Relaxed structures from a DFT study of interstitial Al at the C core of the basal 90° Shockley partial in SiC (P63mc)

They can include metastable forms and reference structures, such as a clean host or a free molecule. Learned potentials proposed many of the starting structures, and made any amorphous part.

The defect in the dipole's cell (AlC448Si448, charge -1), relaxed in r2SCAN:
897
Lattice="19.5527 -20.1928 -1.5565 17.7566 20.1928 1.5522 0 0 12.3107" pbc="T T T"
Si 8.841 -2.324 -0.096
C 17.562 -17.965 -0.02
Si 19.356 -17.343 -0.017
C 19.448 -15.449 -0.015
Si 15.936 -14.791 -0.013
Si 21.24 -14.829 -0.016
C 15.969 -12.9 -0.012
C 21.282 -12.925 -0.015
Si 14.206 -12.266 -0.011
Si 19.512 -12.29 -0.013
Si 24.855 -12.325 -0.019
C 14.204 -10.393 -0.011
C 19.522 -10.398 -0.012
C 24.867 -10.41 -0.014
Si 12.429 -9.775 -0.009
Si 17.744 -9.764 -0.011
Si 23.086 -9.766 -0.012
Si 28.432 -9.773 -0.014
C 12.413 -7.902 -0.01
C 17.724 -7.872 -0.009
C 23.078 -7.853 -0.01
C 28.438 -7.842 -0.008
Si 8.881 -7.328 -0.025
Si 14.173 -7.271 -0.008
Si 19.494 -7.244 -0.01
Si 24.859 -7.208 -0.009
Si 30.229 -7.213 -0.017
C 8.881 -5.478 -0.043
C 14.137 -5.394 -0.003
C 19.445 -5.353 -0.008
C 24.831 -5.294 -0.004
C 30.251 -5.295 -0.022
Si 5.384 -4.825 -0.004
Si 10.623 -4.816 -0.022
Si 15.883 -4.744 -0.005
Si 21.209 -4.71 -0.01
Si 32.069 -4.694 -0.013
Si 26.618 -4.625 0.03
C 5.441 -2.958 0.012
C 10.6 -2.947 -0.031
C 15.798 -2.853 0.001
C 21.102 -2.814 -0.013
C 32.144 -2.788 -0.019
Si 3.743 -2.255 0.02
Si 14.015 -2.242 0.007
Si 19.285 -2.199 -0.007
Si 24.649 -2.119 0.01
Si 30.361 -2.11 -0.031
C 13.862 -0.353 0.038
C 19.088 -0.313 -0.005
C 35.971 -0.307 -0.009
C 26.564 -2.689 0.089
C 3.931 -0.363 0.098
Si 5.805 0.167 0.13
Si 12.076 0.256 0.071
Si 27.172 0.541 0.367
Si 9.301 0.216 1.335
C 8.029 -3.051 1.436
Si 25.087 0.537 1.4
C 20.208 -17.98 1.523
Si 22.024 -17.363 1.526
C 22.113 -15.467 1.523
C 16.801 -15.43 1.525
Si 23.919 -14.865 1.519
Si 18.581 -14.808 1.524
C 13.326 -12.875 1.528
C 18.622 -12.912 1.526
C 23.955 -12.95 1.52
Si 16.856 -12.278 1.526
Si 22.179 -12.304 1.524
C 11.549 -10.398 1.529
C 16.86 -10.395 1.527
C 22.192 -10.402 1.527
C 27.54 -10.421 1.525
Si 9.773 -9.79 1.529
Si 15.084 -9.768 1.529
Si 20.41 -9.767 1.528
Si 25.76 -9.767 1.526
C 9.762 -7.926 1.521
C 15.065 -7.885 1.529
C 20.395 -7.866 1.529
C 25.761 -7.843 1.529
Si 11.522 -7.294 1.526
Si 16.827 -7.253 1.53
Si 22.17 -7.233 1.529
Si 27.546 -7.198 1.535
C 6.238 -5.469 1.531
C 11.495 -5.425 1.525
C 16.78 -5.368 1.532
C 22.125 -5.337 1.53
C 27.553 -5.276 1.546
Si 8.008 -4.88 1.489
Si 13.235 -4.766 1.528
Si 18.535 -4.727 1.531
Si 23.897 -4.682 1.532
Si 29.377 -4.662 1.531
C 2.843 -2.885 1.548
C 13.156 -2.876 1.533
C 18.431 -2.833 1.533
C 23.786 -2.786 1.534
C 29.444 -2.763 1.531
Si 11.369 -2.274 1.522
Si 16.63 -2.213 1.541
Si 21.953 -2.178 1.531
Si 33.094 -2.176 1.523
C 21.714 -0.294 1.528
C 33.328 -0.282 1.495
Si 19.92 0.329 1.537
Si 35.125 0.335 1.516
Si 29.914 0.396 1.522
C 8.986 2.112 1.494
C 3.339 2.185 1.545
C 19.745 2.222 1.538
C 24.917 2.389 1.549
Si 5.188 2.764 1.54
Si 10.774 2.757 1.536
Si 16.181 2.826 1.545
Si 21.485 2.868 1.537
Si 31.852 2.898 1.541
C 5.253 4.674 1.531
C 10.705 4.66 1.536
C 16.088 4.716 1.542
C 21.409 4.752 1.544
C 31.918 4.785 1.542
Si 7.062 5.286 1.519
Si 12.485 5.316 1.54
Si 17.855 5.358 1.542
Si 28.429 5.467 1.548
C 7.081 7.213 1.53
C 12.453 7.226 1.54
C 17.808 7.252 1.543
C 23.126 7.287 1.548
C 28.429 7.332 1.544
Si 10.66 7.846 1.541
Si 16.022 7.871 1.543
Si 21.348 7.891 1.545
C 10.659 9.765 1.543
C 16.008 9.764 1.544
C 21.329 9.766 1.543
C 26.646 9.789 1.543
Si 14.229 10.4 1.545
Si 19.557 10.396 1.544
Si 24.869 10.396 1.543
C 14.244 12.305 1.547
C 19.562 12.282 1.545
C 24.865 12.262 1.54
Si 16.032 12.927 1.546
Si 21.337 12.896 1.544
C 16.078 14.819 1.548
C 21.365 14.769 1.547
Si 17.873 15.445 1.549
Si 16.228 17.991 1.549
Si 6.33 -2.381 1.557
Si 27.657 -2.095 1.606
C 11.138 -0.39 1.56
C 1.276 -0.323 1.554
C 16.436 -0.327 1.559
Si 3.077 0.292 1.579
Si 14.62 0.291 1.587
C 14.415 2.184 1.553
C 30.078 2.291 1.557
Si 26.666 2.997 1.6
C 26.67 4.853 1.573
Si 23.157 5.41 1.551
Si 26.655 7.928 1.55
C 17.971 17.339 1.553
C 28.147 -0.24 1.737
C 6.673 -0.551 1.785
C 8.231 -0.534 2.604
C 8.869 -5.473 3.047
Si 8.771 -2.353 2.961
Si 24.692 -2.123 3.042
C 30.801 -0.25 3.013
C 24.426 -0.238 2.997
Si 22.575 0.36 3.044
Si 32.542 0.361 3.048
Si 7.936 2.711 3.016
C 7.955 4.635 3.045
C 17.559 -17.964 3.061
Si 19.354 -17.342 3.063
C 19.447 -15.448 3.064
Si 15.947 -14.778 3.065
Si 21.24 -14.828 3.064
C 15.975 -12.892 3.066
C 21.282 -12.924 3.064
Si 14.208 -12.268 3.068
Si 19.511 -12.291 3.065
Si 24.856 -12.328 3.062
C 14.205 -10.394 3.068
C 19.521 -10.398 3.067
C 24.867 -10.412 3.065
Si 12.43 -9.777 3.066
Si 17.743 -9.766 3.067
Si 23.086 -9.766 3.066
Si 28.431 -9.773 3.067
C 12.413 -7.906 3.061
C 17.723 -7.873 3.068
C 23.078 -7.854 3.067
C 28.438 -7.841 3.075
Si 8.878 -7.327 3.061
Si 14.171 -7.27 3.064
Si 19.493 -7.245 3.068
Si 24.859 -7.209 3.068
Si 30.229 -7.214 3.076
C 14.131 -5.393 3.063
C 19.443 -5.355 3.069
C 24.834 -5.298 3.068
C 30.252 -5.296 3.083
Si 5.388 -4.825 3.079
Si 10.605 -4.809 3.058
Si 15.875 -4.74 3.068
Si 21.207 -4.712 3.068
Si 32.074 -4.702 3.073
Si 26.621 -4.628 3.075
C 5.452 -2.955 3.095
C 10.556 -2.917 3.061
C 15.776 -2.847 3.072
C 21.096 -2.819 3.068
C 32.163 -2.806 3.076
C 26.573 -2.694 3.078
Si 3.744 -2.257 3.084
Si 13.977 -2.239 3.079
Si 19.282 -2.2 3.07
Si 30.399 -2.114 3.068
C 3.909 -0.357 3.101
C 13.717 -0.357 3.125
C 19.079 -0.315 3.068
C 35.944 -0.304 3.066
Si 0.438 0.319 3.08
Si 17.285 0.314 3.08
C 6.055 2.12 3.072
C 11.683 2.125 3.096
C 17.098 2.207 3.078
C 22.369 2.248 3.078
C 32.7 2.257 3.073
C 27.526 2.382 3.146
Si 13.473 2.783 3.09
Si 18.847 2.847 3.075
Si 24.081 2.934 3.099
Si 34.475 2.872 3.072
Si 29.275 3.005 3.091
C 13.392 4.682 3.08
C 18.758 4.733 3.079
C 24.04 4.806 3.1
C 29.301 4.857 3.082
Si 9.763 5.269 3.072
Si 15.171 5.336 3.081
Si 20.514 5.377 3.082
Si 31.07 5.444 3.081
Si 25.79 5.453 3.107
C 9.762 7.2 3.077
C 15.13 7.239 3.081
C 20.472 7.264 3.083
C 25.776 7.319 3.093
Si 7.979 7.848 3.075
Si 13.339 7.857 3.082
Si 18.691 7.88 3.082
Si 24 7.912 3.087
Si 29.312 7.931 3.084
C 13.332 9.763 3.084
C 18.673 9.764 3.083
C 23.985 9.776 3.082
Si 11.552 10.412 3.083
Si 16.898 10.398 3.083
Si 22.211 10.392 3.083
C 11.562 12.336 3.085
C 16.909 12.293 3.084
C 22.209 12.266 3.083
Si 13.359 12.946 3.084
Si 18.69 12.914 3.085
Si 23.983 12.867 3.082
C 13.396 14.846 3.084
C 18.731 14.8 3.087
Si 20.516 15.419 3.089
Si 15.205 15.463 3.085
C 15.299 17.36 3.084
Si 18.872 17.972 3.095
Si 5.714 0.222 3.152
Si 11.819 0.225 3.17
Si 27.871 0.568 3.44
Si 8.268 0.195 4.395
Si 29.959 0.544 4.471
C 8.785 2.066 4.543
C 20.211 -17.982 4.6
Si 22.027 -17.367 4.604
C 22.115 -15.469 4.603
C 16.8 -15.432 4.604
Si 23.92 -14.868 4.604
Si 18.581 -14.811 4.605
C 23.955 -12.952 4.603
C 13.323 -12.881 4.607
C 18.622 -12.913 4.605
Si 16.856 -12.278 4.606
Si 22.18 -12.306 4.604
C 11.55 -10.397 4.606
C 16.86 -10.395 4.606
C 22.193 -10.403 4.605
C 27.539 -10.424 4.604
Si 9.772 -9.792 4.607
Si 15.084 -9.767 4.605
Si 20.412 -9.766 4.605
Si 25.761 -9.768 4.605
C 9.762 -7.928 4.601
C 15.063 -7.883 4.604
C 20.397 -7.865 4.606
C 25.76 -7.841 4.608
Si 11.524 -7.304 4.596
Si 16.826 -7.253 4.605
Si 22.173 -7.23 4.606
Si 27.541 -7.189 4.613
C 6.245 -5.464 4.609
C 11.502 -5.442 4.59
C 16.778 -5.368 4.605
C 22.132 -5.332 4.606
C 27.531 -5.253 4.625
Si 8.005 -4.852 4.585
Si 13.243 -4.784 4.605
Si 18.533 -4.727 4.606
Si 23.908 -4.675 4.605
Si 29.332 -4.611 4.608
C 8.031 -2.995 4.553
C 2.843 -2.878 4.616
C 13.176 -2.904 4.61
C 18.427 -2.834 4.606
C 23.82 -2.771 4.596
C 29.327 -2.636 4.604
Si 6.333 -2.299 4.63
Si 11.395 -2.349 4.634
Si 16.626 -2.214 4.607
Si 21.966 -2.175 4.598
Si 33.104 -2.176 4.606
C 1.273 -0.321 4.611
C 16.44 -0.327 4.608
C 21.72 -0.294 4.573
C 33.328 -0.283 4.603
Si 3.079 0.294 4.628
Si 14.626 0.289 4.618
Si 19.926 0.329 4.592
Si 35.121 0.336 4.61
Si 25.128 0.387 4.598
C 3.335 2.188 4.618
C 14.426 2.184 4.614
C 19.743 2.222 4.61
C 24.965 2.286 4.631
C 30.136 2.395 4.62
Si 10.686 2.671 4.61
Si 5.179 2.778 4.624
Si 16.186 2.827 4.614
Si 21.48 2.868 4.614
Si 31.886 2.941 4.615
C 10.661 4.611 4.614
C 5.249 4.684 4.614
C 16.09 4.716 4.617
C 21.408 4.754 4.619
C 26.667 4.84 4.649
C 31.938 4.814 4.618
Si 7.062 5.278 4.604
Si 12.46 5.29 4.616
Si 17.856 5.359 4.618
Si 23.152 5.422 4.627
Si 28.429 5.456 4.631
C 7.082 7.209 4.613
C 12.441 7.211 4.618
C 17.808 7.253 4.62
C 23.122 7.295 4.626
C 28.429 7.324 4.625
Si 10.655 7.844 4.617
Si 16.021 7.87 4.619
Si 21.347 7.894 4.623
Si 26.656 7.926 4.629
C 10.657 9.764 4.62
C 16.008 9.764 4.621
C 21.328 9.767 4.622
C 26.646 9.786 4.622
Si 14.229 10.401 4.621
Si 19.557 10.397 4.622
Si 24.869 10.392 4.622
C 14.243 12.307 4.623
C 19.562 12.282 4.623
C 24.864 12.257 4.62
Si 16.031 12.927 4.623
Si 21.338 12.895 4.623
C 16.075 14.819 4.624
C 21.368 14.769 4.626
Si 17.87 15.445 4.625
C 17.962 17.34 4.628
Si 16.219 17.991 4.625
Si 27.381 -2.068 4.672
C 6.498 -0.406 4.696
Si 26.673 2.979 4.674
C 11.007 -0.522 4.828
C 26.899 -0.234 4.799
C 9.444 -0.551 5.606
Si 8.955 -2.36 6.032
C 17.565 -17.966 6.138
Si 19.36 -17.347 6.142
C 19.45 -15.452 6.143
Si 15.937 -14.792 6.143
Si 21.242 -14.833 6.145
C 15.969 -12.901 6.143
C 21.283 -12.928 6.143
Si 14.206 -12.267 6.144
Si 19.513 -12.292 6.143
Si 24.856 -12.329 6.142
C 14.205 -10.394 6.144
C 19.522 -10.399 6.144
C 24.868 -10.413 6.143
Si 12.429 -9.778 6.144
Si 17.744 -9.765 6.144
Si 23.086 -9.767 6.144
Si 28.432 -9.773 6.142
C 12.413 -7.906 6.14
C 17.724 -7.872 6.143
C 23.078 -7.854 6.145
C 28.438 -7.842 6.147
Si 8.876 -7.324 6.14
Si 14.172 -7.273 6.144
Si 19.494 -7.244 6.144
Si 24.859 -7.208 6.147
Si 30.229 -7.213 6.139
C 8.878 -5.471 6.126
C 14.135 -5.398 6.144
C 19.445 -5.354 6.143
C 30.251 -5.295 6.134
Si 5.391 -4.802 6.142
Si 15.881 -4.744 6.145
Si 21.21 -4.711 6.143
Si 32.068 -4.694 6.143
C 5.452 -2.937 6.141
C 15.792 -2.854 6.147
C 21.104 -2.815 6.139
C 32.144 -2.787 6.137
Si 14.004 -2.246 6.148
Si 19.288 -2.199 6.14
Si 30.361 -2.11 6.125
C 3.886 -0.344 6.149
C 19.098 -0.313 6.137
C 24.246 -0.264 6.102
C 35.96 -0.307 6.139
C 30.622 -0.216 6.077
Si 0.441 0.317 6.148
Si 17.296 0.313 6.139
Si 22.507 0.35 6.126
Si 32.475 0.372 6.122
C 11.718 2.123 6.133
C 17.1 2.207 6.15
C 22.359 2.246 6.149
Si 7.934 2.68 6.122
Si 13.491 2.796 6.143
C 7.959 4.619 6.144
C 24.831 -5.294 6.151
Si 10.639 -4.867 6.15
Si 26.618 -4.625 6.185
C 10.648 -3.041 6.163
C 26.565 -2.689 6.245
Si 3.745 -2.238 6.152
Si 24.65 -2.12 6.165
C 13.83 -0.358 6.151
Si 5.739 0.231 6.23
Si 12.017 0.228 6.189
C 6.057 2.136 6.167
C 32.688 2.258 6.153
C 27.516 2.358 6.225
Si 18.85 2.845 6.151
Si 24.075 2.938 6.153
Si 34.472 2.869 6.155
Si 29.268 2.953 6.174
C 13.4 4.689 6.152
C 18.759 4.732 6.156
C 24.037 4.807 6.159
C 29.294 4.826 6.168
Si 9.761 5.265 6.15
Si 15.176 5.34 6.153
Si 20.516 5.377 6.159
Si 31.063 5.432 6.159
Si 25.789 5.451 6.181
C 9.762 7.198 6.155
C 15.132 7.241 6.157
C 20.472 7.264 6.161
C 25.775 7.318 6.169
Si 7.98 7.845 6.154
Si 13.34 7.856 6.155
Si 18.692 7.881 6.159
Si 23.999 7.911 6.165
Si 29.312 7.932 6.161
C 13.334 9.761 6.158
C 18.673 9.765 6.16
C 23.986 9.775 6.162
Si 11.554 10.407 6.159
Si 16.899 10.399 6.16
Si 22.212 10.394 6.161
C 11.568 12.325 6.163
C 16.91 12.294 6.162
C 22.212 12.269 6.161
Si 13.361 12.944 6.163
Si 18.691 12.916 6.162
Si 23.987 12.872 6.16
C 13.401 14.842 6.166
C 18.731 14.802 6.163
Si 20.517 15.425 6.165
Si 15.206 15.462 6.164
C 15.304 17.359 6.165
Si 18.871 17.975 6.166
Si 27.172 0.541 6.523
Si 9.405 0.174 7.538
C 8.072 -2.927 7.61
Si 25.087 0.537 7.557
C 8.992 2.072 7.605
C 20.216 -17.987 7.684
C 22.117 -15.477 7.685
C 16.801 -15.431 7.68
Si 23.922 -14.873 7.684
Si 18.582 -14.81 7.68
C 23.955 -12.955 7.681
C 13.326 -12.874 7.683
C 18.621 -12.913 7.681
Si 16.856 -12.279 7.681
Si 22.18 -12.307 7.682
C 11.55 -10.397 7.686
C 16.861 -10.395 7.682
C 22.193 -10.404 7.682
C 27.541 -10.422 7.681
Si 9.772 -9.79 7.685
Si 15.085 -9.769 7.683
Si 20.411 -9.767 7.683
Si 25.762 -9.768 7.682
C 9.764 -7.926 7.679
C 15.066 -7.887 7.682
C 20.395 -7.867 7.684
C 25.761 -7.843 7.685
Si 11.53 -7.311 7.687
Si 16.828 -7.255 7.683
Si 22.17 -7.233 7.684
Si 27.546 -7.197 7.69
C 11.516 -5.457 7.691
C 6.257 -5.44 7.676
C 16.783 -5.371 7.682
C 22.125 -5.337 7.684
C 27.553 -5.276 7.701
Si 8.023 -4.808 7.654
Si 13.249 -4.779 7.686
Si 18.538 -4.729 7.682
Si 23.896 -4.682 7.687
Si 29.377 -4.661 7.687
C 2.838 -2.881 7.682
C 13.195 -2.892 7.692
C 18.439 -2.836 7.68
C 23.785 -2.786 7.689
C 29.445 -2.763 7.687
Si 6.333 -2.27 7.668
Si 11.421 -2.301 7.69
Si 16.644 -2.217 7.681
Si 21.952 -2.178 7.684
Si 33.096 -2.176 7.68
C 6.419 -0.475 7.701
C 11.263 -0.413 7.714
C 1.254 -0.323 7.684
C 16.475 -0.329 7.677
C 21.714 -0.295 7.681
C 33.332 -0.282 7.653
Si 3.05 0.288 7.675
Si 14.683 0.292 7.673
Si 19.919 0.328 7.687
Si 35.131 0.334 7.675
Si 29.915 0.396 7.679
C 3.339 2.181 7.701
C 14.431 2.186 7.682
C 19.744 2.221 7.692
C 30.078 2.291 7.712
C 24.917 2.389 7.705
Si 10.786 2.743 7.666
Si 5.193 2.761 7.704
Si 16.19 2.83 7.687
Si 21.484 2.867 7.692
Si 31.852 2.898 7.697
C 5.252 4.673 7.704
C 10.705 4.651 7.687
C 16.092 4.719 7.692
C 21.409 4.752 7.699
C 31.918 4.785 7.697
C 26.67 4.853 7.728
Si 7.064 5.274 7.682
Si 12.486 5.314 7.691
Si 17.858 5.36 7.694
Si 23.157 5.409 7.706
Si 28.429 5.467 7.703
C 7.083 7.206 7.693
C 12.452 7.225 7.696
C 17.809 7.253 7.697
C 23.126 7.287 7.704
C 28.429 7.332 7.699
Si 10.659 7.845 7.693
Si 16.023 7.872 7.696
Si 21.349 7.892 7.701
Si 26.654 7.927 7.706
C 10.659 9.764 7.698
C 16.008 9.765 7.698
C 21.331 9.768 7.701
C 26.646 9.787 7.7
Si 14.23 10.4 7.698
Si 19.559 10.398 7.699
Si 24.869 10.395 7.7
C 14.243 12.305 7.701
C 19.565 12.285 7.7
C 24.865 12.259 7.698
Si 16.031 12.927 7.701
Si 21.341 12.901 7.7
C 16.076 14.819 7.702
C 21.371 14.775 7.7
Si 17.87 15.445 7.702
C 17.964 17.339 7.703
Si 16.223 17.991 7.701
Si 27.657 -2.095 7.762
Si 26.666 2.997 7.755
C 28.148 -0.24 7.893
Si 8.022 2.671 9.145
C 17.56 -17.965 9.217
Si 19.356 -17.346 9.22
C 19.447 -15.451 9.22
Si 15.947 -14.778 9.22
Si 21.239 -14.832 9.22
C 15.975 -12.893 9.221
C 21.281 -12.928 9.22
Si 14.208 -12.268 9.224
Si 19.511 -12.291 9.22
Si 24.858 -12.33 9.216
C 14.207 -10.395 9.224
C 19.521 -10.399 9.222
C 24.869 -10.413 9.22
Si 12.432 -9.78 9.225
Si 17.743 -9.766 9.222
Si 23.087 -9.767 9.221
Si 28.433 -9.772 9.222
C 12.419 -7.911 9.225
C 17.723 -7.874 9.223
C 23.078 -7.854 9.223
C 28.438 -7.841 9.23
Si 8.879 -7.312 9.212
Si 14.176 -7.275 9.222
Si 19.493 -7.245 9.223
Si 24.859 -7.209 9.223
Si 30.229 -7.213 9.231
C 8.879 -5.452 9.2
C 14.145 -5.4 9.221
C 19.443 -5.355 9.224
C 24.833 -5.297 9.223
C 30.253 -5.296 9.238
Si 5.387 -4.811 9.212
Si 10.631 -4.82 9.218
Si 15.89 -4.746 9.223
Si 21.207 -4.713 9.223
Si 32.076 -4.701 9.228
Si 26.621 -4.628 9.23
C 5.441 -2.956 9.2
C 10.618 -2.956 9.227
C 15.813 -2.856 9.224
C 21.096 -2.82 9.223
C 32.164 -2.806 9.232
C 26.572 -2.694 9.233
Si 3.732 -2.256 9.217
Si 8.864 -2.309 9.186
Si 14.036 -2.246 9.221
Si 19.284 -2.202 9.224
Si 24.69 -2.123 9.198
Si 30.4 -2.114 9.224
C 8.893 -0.47 9.199
C 3.807 -0.362 9.214
C 13.904 -0.355 9.214
C 19.079 -0.317 9.221
C 30.804 -0.25 9.169
C 35.958 -0.305 9.227
C 24.423 -0.238 9.154
Si 5.602 0.154 9.16
Si 12.127 0.246 9.191
Si 0.46 0.313 9.242
Si 17.287 0.311 9.227
Si 22.57 0.36 9.201
Si 32.545 0.361 9.205
C 6.104 2.074 9.249
C 11.747 2.137 9.217
C 17.096 2.206 9.229
C 22.367 2.247 9.234
C 32.7 2.257 9.229
Si 2.481 2.813 9.244
Si 13.515 2.805 9.227
Si 18.847 2.845 9.229
Si 34.476 2.871 9.228
Si 29.275 3.005 9.247
C 7.979 4.604 9.209
C 13.412 4.697 9.23
C 18.758 4.733 9.233
C 29.3 4.858 9.238
Si 9.78 5.27 9.222
Si 15.185 5.345 9.233
Si 20.515 5.377 9.237
Si 31.07 5.444 9.236
C 9.766 7.199 9.232
C 15.136 7.245 9.235
C 20.472 7.265 9.238
C 25.775 7.319 9.249
Si 7.982 7.846 9.231
Si 13.344 7.863 9.234
Si 18.692 7.881 9.236
Si 23.999 7.913 9.243
Si 29.312 7.932 9.239
C 13.334 9.766 9.237
C 18.673 9.765 9.237
C 23.986 9.777 9.239
Si 11.553 10.413 9.237
Si 16.899 10.399 9.237
Si 22.214 10.399 9.238
C 11.563 12.337 9.24
C 16.91 12.295 9.239
C 22.217 12.277 9.238
Si 13.359 12.947 9.239
Si 18.691 12.917 9.239
Si 23.993 12.888 9.234
C 13.397 14.846 9.239
C 18.731 14.802 9.24
Si 20.516 15.425 9.237
Si 15.205 15.463 9.241
C 15.301 17.361 9.241
Si 18.868 17.974 9.239
C 27.526 2.382 9.302
Si 24.08 2.933 9.255
C 24.039 4.805 9.256
Si 25.789 5.453 9.263
Si 27.871 0.568 9.596
Al 7.694 0.346 10.571
Si 29.959 0.545 10.625
C 9.766 -7.925 10.75
Si 8.002 -4.838 10.735
C 8.005 -2.984 10.703
C 21.713 -0.295 10.732
Si 9.846 0.036 10.66
C 8.974 2.059 10.717
C 20.215 -17.983 10.757
C 22.116 -15.473 10.756
C 16.799 -15.432 10.758
Si 23.921 -14.87 10.751
Si 18.58 -14.81 10.759
C 23.954 -12.953 10.754
C 13.323 -12.881 10.762
C 18.621 -12.913 10.759
Si 16.856 -12.278 10.761
Si 22.18 -12.306 10.757
C 11.55 -10.397 10.763
C 16.86 -10.394 10.762
C 22.193 -10.403 10.759
C 27.54 -10.423 10.757
Si 9.774 -9.789 10.759
Si 15.085 -9.767 10.762
Si 20.411 -9.766 10.76
Si 25.761 -9.766 10.759
C 15.065 -7.884 10.763
C 20.396 -7.864 10.761
C 25.76 -7.841 10.763
Si 11.528 -7.298 10.758
Si 16.828 -7.254 10.763
Si 22.173 -7.23 10.761
Si 27.542 -7.188 10.769
C 6.239 -5.454 10.758
C 11.514 -5.433 10.757
C 16.782 -5.37 10.765
C 22.131 -5.331 10.762
C 27.531 -5.252 10.78
Si 13.262 -4.785 10.761
Si 18.537 -4.728 10.764
Si 23.907 -4.675 10.761
Si 29.332 -4.611 10.763
C 2.853 -2.876 10.775
C 13.227 -2.907 10.765
C 18.435 -2.836 10.766
C 23.818 -2.771 10.752
C 29.327 -2.636 10.759
Si 6.269 -2.346 10.752
Si 11.47 -2.336 10.758
Si 16.64 -2.217 10.77
Si 21.963 -2.176 10.755
Si 33.107 -2.177 10.762
Si 27.38 -2.068 10.827
C 6.113 -0.536 10.787
C 11.525 -0.45 10.778
C 1.298 -0.324 10.793
C 16.462 -0.33 10.776
C 33.334 -0.283 10.76
Si 3.121 0.275 10.81
Si 14.667 0.292 10.784
Si 19.916 0.327 10.753
Si 35.13 0.335 10.769
Si 25.127 0.387 10.754
C 3.36 2.17 10.786
C 14.434 2.187 10.774
C 19.738 2.22 10.768
C 24.964 2.286 10.786
C 30.136 2.395 10.775
Si 5.21 2.743 10.783
Si 10.796 2.742 10.755
Si 16.193 2.829 10.772
Si 21.477 2.867 10.77
Si 31.886 2.941 10.77
Si 26.672 2.979 10.829
C 10.704 4.645 10.765
C 5.262 4.66 10.776
C 16.095 4.719 10.772
C 21.406 4.753 10.775
C 26.667 4.84 10.804
C 31.938 4.814 10.773
Si 7.073 5.263 10.756
Si 12.491 5.314 10.77
Si 17.859 5.36 10.773
Si 23.15 5.422 10.782
Si 28.429 5.457 10.787
C 7.086 7.199 10.766
C 12.452 7.224 10.773
C 17.81 7.254 10.775
C 23.122 7.296 10.781
C 28.429 7.325 10.78
Si 10.661 7.848 10.771
Si 16.025 7.874 10.775
Si 21.346 7.896 10.777
Si 26.655 7.927 10.785
C 10.659 9.766 10.775
C 16.009 9.766 10.776
C 21.329 9.771 10.776
C 26.646 9.787 10.777
Si 14.23 10.403 10.776
Si 19.557 10.398 10.777
Si 24.87 10.399 10.776
C 14.244 12.309 10.778
C 19.563 12.284 10.777
C 24.867 12.268 10.773
Si 16.032 12.928 10.778
Si 21.339 12.901 10.777
C 16.077 14.821 10.779
C 21.367 14.773 10.775
Si 17.873 15.447 10.78
C 17.97 17.343 10.784
Si 16.225 17.991 10.782
C 26.898 -0.234 10.953
C 8.829 -0.476 12.052
C 30.622 -0.216 12.231
C 24.244 -0.264 12.257
Si 0.457 0.316 12.318
Si 17.28 0.312 12.32
Si 22.505 0.35 12.282
Si 32.474 0.372 12.276
C 6.126 2.083 12.325
C 11.737 2.144 12.311
C 17.094 2.206 12.315
C 22.358 2.246 12.304
C 32.687 2.259 12.307
Si 8.018 2.691 12.301
Si 2.478 2.82 12.316
Si 13.509 2.805 12.312
Si 18.846 2.843 12.311
Si 24.074 2.938 12.308
Si 34.47 2.869 12.309
Si 29.268 2.954 12.329
C 7.979 4.619 12.292
C 13.41 4.697 12.311
C 18.758 4.731 12.313
C 24.037 4.807 12.314
C 29.294 4.827 12.324
Si 9.78 5.276 12.306
Si 15.183 5.344 12.312
Si 20.515 5.376 12.315
Si 31.063 5.433 12.314
Si 25.789 5.451 12.336
C 9.767 7.203 12.309
C 15.136 7.244 12.313
C 20.472 7.264 12.316
C 25.774 7.318 12.325
Si 7.981 7.847 12.305
Si 13.345 7.862 12.313
Si 18.691 7.88 12.315
Si 23.999 7.912 12.32
Si 29.312 7.933 12.317
C 13.336 9.765 12.314
C 18.673 9.764 12.315
C 23.986 9.778 12.315
Si 11.555 10.408 12.315
Si 16.898 10.399 12.316
Si 22.212 10.396 12.316
C 11.568 12.326 12.318
C 16.91 12.295 12.317
C 22.211 12.271 12.315
Si 13.362 12.944 12.319
Si 18.691 12.917 12.317
Si 23.985 12.879 12.313
C 13.403 14.843 12.322
C 18.733 14.803 12.319
Si 20.52 15.425 12.319
Si 15.209 15.462 12.32
C 15.309 17.359 12.322
Si 18.879 17.974 12.327
C 27.517 2.358 12.38
